Calculated properties

Formula  Case  Theory  Remark  Valence band maximum below the vacuum level [eV]
CdSe  free-standing 2D crystal  PBE  doubtful  6.01
O5V2  free-standing 2D crystal, -1.5% uniaxial strain along a shortest lattice vector  r2SCAN  -  9.21
Cl2IPSb2  free-standing 2D crystal  PBEsol  -  5.06
Bi2Te3  sheet  PBE  -  5.44
CuTe2Br  sheet, on the lattice of CuTe2Cl  PBEsol  -  5.03
GeSb2Te4  sheet, +1% uniaxial strain in its plane, at right angles to a shortest lattice vector, other dimensions held  HSE06@PBE  doubtful  4.71
ordered W0.5Mo0.5Te2  free-standing 2D crystal  PBEsol  -  4.85
In2Te3  free-standing 2D crystal, on the lattice of Sb2Te3  HSE06  -  5.15